First-principles data

With HSE06-D3(BJ)//r2SCAN+rVV10, we obtain for the reaction GaMe3 → GaMe2* + Me* (dissociative adsorption) on bare β-Si3N4(0001) (1.50 nm² cell) (remark: not checked against measurements) a ΔE_rxn (separated reactants → product) of -4.22 eV.
Calculations on CH3C(C)(CH3)NH2* → CH3C(C)CH3* + NH2* on Ru(0001) with rev-vdW-DF2 (remark: not checked against measurements) yield a reaction energy E_rxn, non-interacting separate adsorbates of -0.39 eV.
With PBE0-D3(BJ) on r2SCAN+rVV10 geometries, we obtain for the reaction Si-CH3 + HCl → Si-Cl + CH4 of one molecule with one Si-CH3 bond in hydrogenated amorphous silicon carbide (SiC:H) with 42% H (modelled as Si40C44H60) (at one 1.89 Å bond picked for a low product, with the attacked Si bonded to 4 C, and the leaving C to 3 H and 1 Si at angles of 104°, 109° and 122° to the bond) (remark: the same calculation in r2SCAN+rVV10 missed its lab check on reaction energies; the glass is a bond-switching model) a reaction energy (relative to the gas-phase molecule and pristine glass, by-product in the gas phase, negative if exothermic) of -1.32 eV.
With RPBE//r2SCAN+rVV10, we obtain for the reaction 2 As (top layer) → As2(g) + a dimer vacancy (desorption of a group V dimer) at the two atoms of one dimer (bare As and bare As) on clean GaAs(001)-β2(2×4) (the dimer is a top one, 2.55 nm² cell) (remark: not checked against measurements; for the first to leave a perfect terrace) a reaction energy including product desorption of 2.42 eV.
Calculations on the reaction C2H2* → CHC* + H* on Ni-terminated δ-Ni2Si(100) (axes b < a < c) with optB88-vdW//rev-vdW-DF2 (remark: not checked against measurements) yield a reaction energy E_rxn, non-interacting separate adsorbates of 0.57 eV.
Calculations on the elementary step CH3CCH* + * → CH3CC* + H* on Mo(111) with rev-vdW-DF2 (remark: not checked against measurements) yield a reaction energy E_rxn, non-interacting separate adsorbates of -0.34 eV.
With r2SCAN+rVV10//rev-vdW-DF2, we obtain for cyclo[CH2CHCHCH2CHCHCHCH]_ad + O_ad → cyclo[CH2CHCHCHCHCHCHCH]_ad + OH_ad on the (111) surface of Cu (remark: not checked against measurements) a reaction energy E_rxn, non-interacting separate adsorbates of -0.84 eV.
Calculations on *SiF2CH3 → *CH3 + *SiF2 on the Si-terminated (111) facet of CoSi2 with r2SCAN+rVV10//rev-vdW-DF2 (remark: not checked against measurements) yield a reaction energy E_rxn, non-interacting separate adsorbates of 0.07 eV.